Ga4PAsSb2 [Pmm2] was studied in r2SCAN+D3(BJ), where its formation energy equals -0.30 eV/atom.

Within DFT-r2SCAN, Cr1 Li2 O2 [#164] (remark: not the ground state) is found to have a volume of 12.7 Å³/atom.

Within DFT-PBEsol, Cd2 Mg3 Te6 Zn1 [#115] is found to have a bulk modulus of 40 GPa.

CrB-type NiB was studied in DFT-r2SCAN, where its density of states within about 0.2 eV of the Fermi level equals 0.267 states/eV per atom, its mean Fermi velocity equals 5.077 10⁵ m/s, its Drude plasma energy (mean over directions) equals 5.080 eV and its resistivity times mean free path, ρλ (mean over directions) equals 10.95 10⁻¹⁶ Ω m².

Cd4 Se1 Te4 Zn1 [#119] (ε_biax = -0.75% in the (001) plane) was studied in DFT-r2SCAN, where its energy relative to the unstrained cell equals 0.513 meV/atom and its mean in-plane stress, positive in tension equals -0.341 GPa.

Within DFT (LDA), L21 MnFe2Ga [Fm-3m] (remark: not the ground state) is found to have a formation energy of -0.17 eV/atom.

Within DFT-PBEsol, K2CaCdBiSb [I212121] is found to have a lattice constant a of 7.009 Å, a lattice constant b of 7.013 Å, a lattice constant c of 16.81 Å, a density of 4.512 g/cm³ and a mean distance to the nearest neighbour of 3.245 Å.

SrMg2InZn [I4mm] (on the lattice of SrMg2InSn) was studied in DFT-HSE06, where its calculated band gap equals 0.00 eV.

Within PET-MAD-S 1.6 (machine-learned potential), Mg2Zr2Zn [I4/mmm] is found to have a volume of 20.7 Å³/atom.

Cd1 In1 P1 S1 [#160] (under uniaxial strain of +2.4% in the [0001] direction, other dimensions fixed) was studied in PBEsol0, where its calculated smallest direct gap equals 1.898 eV.

Within DFT-r2SCAN, Ag3 Cu2 V1 [#123] (remark: not the ground state; doubtful) is found to have a density of states within about 0.2 eV of the Fermi level of 0.647 states/eV per atom, a Drude plasma energy (mean over directions) of 5.135 eV, a Drude plasma energy (in the basal plane) of 5.569 eV, a Drude plasma energy (along c) of 4.131 eV, a resistivity times mean free path, ρλ (mean over directions) of 9.862 10⁻¹⁶ Ω m² and a resistivity times mean free path, ρλ (in the basal plane) of 8.396 10⁻¹⁶ Ω m².

Ir2 La1 Ta2 [#139] was studied in DFT-PBEsol, where its formation energy equals -0.54 eV/atom.

In1 Pd1 Pt1 Sc1 [#216] was studied in rev-vdW-DF2, where its volume equals 17.6 Å³/atom.

Within SCAN, Al5 Cu1 Pt2 [#6] (in the Ni₂CuAl₅ lattice) is found to have a density of states within about 0.2 eV of the Fermi level of 0.268 states/eV per atom.

Within HISS, Bi1 O2 Y2 [#139] (+1.5% strain applied along the [100] axis) is found to have a lowest optical phonon at the zone centre (negative if imaginary) of 57.17 cm⁻¹.

Within PET-OMat-S (machine-learned potential), S4 Si1 Sn1 [#82] is found to have an elastic constant C44 of 16.90 GPa, a Poisson's ratio (Hill average) of 0.222, a longitudinal speed of sound in a polycrystal of 3.274 km/s, a transverse speed of sound in a polycrystal of 1.958 km/s and an elastic Debye temperature of 215.2 K.